Computed values

## beta-cadmium oxalate, P atom occupying a C lattice site, substituted fraction x = 1/8
WC results
remark: doubtful: it includes the strain energy of another functional's geometry
substitution energy: 0.04 eV

## Au5 Li2 Ni13 (I-4, #82), long dopant–dopant distance
PET-OMat-S (machine-learned potential) results
energy of the pair relative to the two isolated defects: 0.096 eV

## TaTiVSnS8 (P2/m)
r2SCAN+D3(BJ) results
power reflection coefficient at 589 nm: 35.45 %
589 nm refractive index: 3.455
extinction coefficient at 589 nm: 1.249
193 nm refractive index: 2.106
extinction coefficient at 193 nm: 1.892

## Ag1 Al1 Cu1 (P2_1/m, #11), (010)-oriented surface, 11.0 Å thick
EAM (force field) results
specific surface energy: 1.13 J/m²